Computed values

At the r2SCAN level, a (111)-oriented surface of ZnY (#63) shows a work function of 3.5 eV.
At the r2SCAN+rVV10 level, AlVO4 (Cmcm) shows an average volume per atom of 11 Å³ per atom.
At the r2SCAN level, Hg2Cu2Nb (#139) shows a mass density of 12.12 g/cm^3, a formation energy with respect to competing phases of 172 meV per atom, a cohesive energy per atom of 2.87 eV per atom and a density of states at the Fermi level of 0.56 per eV per atom.
According to HSE06, ordered InSb0.125P0.875 (#216) has a calculated E_gap of 0.9 eV.
According to r2SCAN, MnNi2ZnN (P4/mmm) has an average volume per atom of 11 Å³ per atom.
According to PBEsol, SrBa2Na6Te6 (#148) has an area-averaged γ of the equilibrium crystal shape (ECS) of 0.24 J/m², a relative area of the most exposed facet family in the Wulff construction of 74 %, a degree of flatness of the equilibrium particle shape of 1.33, a degree of elongation of the equilibrium particle shape of 1, a sphericity Ψ of the equilibrium particle shape of 0.84 and a formation energy at a particle size of 5 nm of -1.166 eV per atom.
At the r2SCAN+rVV10 level, a (001)-oriented surface of BaSi7P10 (#1) (remark: may be polar) shows a surface energy per unit area of 0.9 J/m².
At the r2SCAN+D4 level, Ta2Sc3S10 (#2) shows a bulk modulus B0 of 36 GPa.
According to HSE06, TiBaSiO5 (#15) has a net magnetic moment μ of 0.0 μ_B/atom.
According to r2SCAN, a (100)-oriented surface of Hf2CN (#141) has a surface energy per unit area of 1.8 J/m².
At the r2SCAN level, Ta4Mg5O15 (#143) shows an ion-clamped dielectric constant (r²SCAN) of 4.19.
At the the study of a defect (r2SCAN+rVV10, along one configuration coordinate) level, S-site P in Be2Zn2HgS5 (#5) shows a width of the acceptor-related luminescence band at room temperature of 0.31 eV and a Huang-Rhys factor of the defect of 7.3.